First-principles data

1. CaN2Si (P212121), (110) surface plane: r2SCAN specific surface energy 1.67 J/m2